1. vacant O site near the junction of GeO2 with the (001) surface of Ge, Δz = 0.8 Å into Ge from interface 2, site with coordination 2 (all Ge): TASK (remark: one site in one model; one charge is only metastable; not converged with the cell's size; the same calculation in HSE06 missed its lab check) thermodynamic transition level ε(0/-1) relative to the Ge valence band maximum 0.84 eV, thermodynamic transition level ε(-1/-2) relative to the Ge valence band maximum 0.91 eV